DFT results

BEEF-vdW + harmonic transition-state theory on rescaled rev-vdW-DF2 geometries and vibrations predicts that outward N diffusion at Al-terminated θ-CuAl2(001) (least strongly bound atom of the N adlayer (5.5 nm⁻², 4 per cell), from its lowest-energy site within 2.15 Å below the surface to its lowest-energy adsorption site, other adatoms remaining on the surface) (remark: not checked against measurements; a whole plane shifted sideways, so it may depend on the slab's size; the saddle leads to a state with a displaced host atom) has a log₁₀(k/s⁻¹) at 200 °C of 2.7, a log₁₀(k/s⁻¹) at 300 °C of 4.5 and a log₁₀(k/s⁻¹) at 400 °C of 5.8.

CCSD(T)//ωB97X-D3(BJ) predicts that the gas-phase dissociative electron attachment e⁻ + CHClI2 → CHClI + I⁻ (remark: not checked against measurements) has a thermochemical onset at 0 K of -1.08 eV.